Simulation summary

At the r2SCAN level, interstitial H in the near-interface region of the Al2O3/In-terminated InP(001) system (6.1 Å into the InP from interface 2, the lower cation-terminated (001) face of InP against Al2O3, bonded to 1 P at charge +1, bonded to 1 In at charge -1) (remark: one site in one model; one charge is only metastable; its depth differs with its charge; the same calculation in HSE06 missed its lab check) shows a (+1/-1) charge transition level above the VBM of InP of 1.01 eV.
At the r2SCAN level, the oxygen vacancy near the interface between HfO2 and In-terminated InP(001) (1.2 Å into the amorphous HfO2 from interface 1, the upper cation-terminated (001) face of InP against HfO2, at a site bonded to 2 Hf + 1 In) (remark: one site in one model; a nearby site is lower; a lower state of another sort isn't counted; a lower structure may be missing; the same calculation in HSE06 missed its lab check) shows a (+2/0) charge transition level above the VBM of InP of 0.75 eV.